DFT results

When the V_Ga–Sn_Ga pair in α-GaN (charge 0, spin 1, about Cs symmetry, nucleus: Ga with 4 N at 1.92 to 1.96 Å, 1.92 Å from the atom with the most spin, mean of 2 alike) is calculated with HSE06 hybrid DFT (remark: the isotropic part lacks core polarization), the principal ⁶⁹Ga hyperfine value (smallest in size) is -50.9 MHz, the principal ⁶⁹Ga hyperfine value (middle in size) is -52.2 MHz and the principal ⁶⁹Ga hyperfine value (largest in size) is -52.4 MHz.